Simulation summary

According to r2SCAN meta-GGA, orthorhombic ordered ScTi3As1.5P0.5 (Amm2, orthorhombic) has a calculated density of 5.282 g/cm^3, a mean NN distance of 2.661 Å, a unit-cell edge length a of 5.259 Å, a b lattice parameter of 5.259 Å, a unit-cell edge length c of 14.39 Å and an average bond length from As to its 9 closest atoms of 2.695 Å.